First-principles data

At the PW91 level, B1 TeZn shows a density of states within about 0.2 eV of the Fermi level of 0.511 states/eV per atom and a mean Fermi velocity of 6.214 10⁵ m/s. According to DFT (LDA), PtVGeSi (Pm) (+1.5% biaxial strain in the (001) plane) has a density of states within about 0.2 eV of the Fermi level of 0.653 states/eV per atom. At the DFT-PBE level, CO2 (No. 119) shows a computed smallest direct gap of 8.004 eV. According to DFT-PBEsol, a freestanding sheet of SSeZr (remark: doubtful) has an electron affinity of 5.2 eV. At the DFT-PBEsol level, As2Ga2ScTa (No. 22) (+1% equibiaxial strain in (100)) shows a density of states within about 0.2 eV of the Fermi level of 0.406 states/eV per atom, an energy relative to the unstrained cell of 2.648 meV/atom and a mean in-plane stress, positive in tension of 2.561 GPa. According to DFT-PBEsol, ferroelectric orthorhombic HfO2 (uniaxial strain ε = +1.6% along [010]) has a static permittivity of 22. Experiment gives HfO2 (orthorhombic ferroelectric, Pca21) a static permittivity of 30 (approximate value, polycrystalline film). At the DFT-r2SCAN level, Fe3InRh4 (No. 47) (remark: doubtful: it includes the strain energy of another functional's geometry) shows an energy of formation of -0.3 eV/atom. At the revPBE level, C2SiZr (No. 186) (-2% equibiaxial strain in (0001)) shows a mean electron mass of 0.46 m_e. According to rigid-ion Morse (force field), ordered Ge0.75Si0.25O2 (No. 3) ((001) plane strained biaxially by +1%, remaining dimensions unchanged) has an energy relative to the unstrained cell of 2.709 meV/atom and a mean in-plane stress, positive in tension of 4.541 GPa. At the HSEsol level, Li3O4Sb (No. 139) (+0.8% equibiaxial strain in (001)) shows a computed smallest direct gap of 3.835 eV. At the vdW-DF2 level, BaTe3 (No. 113) shows a bulk modulus of 27 GPa. According to DFT-PBEsol, ordered In0.5Ga0.5P0.25Sb0.75 (No. 160) (with the lattice vectors of In2Ga2AsSb3) has a density of states within about 0.2 eV of the Fermi level of 0.094 states/eV per atom. According to DFT-PBE, AgCa2Sn (No. 38) (uniaxial strain ε = -2.4% along [001]) has a computed band gap of 0.0 eV. According to rSCAN, C2GePb3 (No. 156) has a density of states within about 0.2 eV of the Fermi level of 0.207 states/eV per atom. According to DFT-r2SCAN, AgAu2Sn (No. 25) has a volume of 19 Å³/atom. At the DFT-PBEsol level, columbite-type O2Sn (uniaxial strain ε = -1.5% along [100]) shows an energy relative to the unstrained cell of 1.174 meV/atom and a uniaxial stress, positive in tension of -1.967 GPa. At the PET-OMat-S (machine-learned potential) level, NbSiC2 (R3m) shows a shear modulus (Hill average) of 78.09 GPa, a Young's modulus (Hill average) of 205.4 GPa, an elastic constant C11 of 325.5 GPa, an elastic constant C12 of 108.7 GPa, an elastic constant C13 of 104.6 GPa and an elastic constant C33 of 381.2 GPa. At the DFT (LDA) level, CGe2Si (No. 187) (under an applied pressure of 1 GPa) shows a lowest optical phonon at the zone centre (negative if imaginary) of -214.0 cm⁻¹. At the DFT (LDA) level, Al2Ga2InSb6Y (No. 8) shows a computed smallest direct gap of 0.356 eV. At the HSE06@PBE level, Sn2S3Se (Pmc21) (+2.4% uniaxial strain along [010]) shows a computed smallest direct gap of 1.592 eV. At the PET-MAD-S 1.6 (machine-learned potential) level, CNTaW (No. 160) shows a bulk modulus of 288 GPa. According to mBJ, AlIn3N7Sc3 (No. 8) (+3% equibiaxial strain in (001)) has a computed band gap of 2.2 eV. According to DFT-r2SCAN, Co3Fe2Ni2Pt (No. 47) (-3% equibiaxial strain in (001)) has a net moment of 1.6 μB/atom. According to MACE-MPA-0 (machine-learned potential), BaHfO6Ti2 (No. 123) (remark: without LO-TO splitting) has a top optical phonon of 777 cm-1.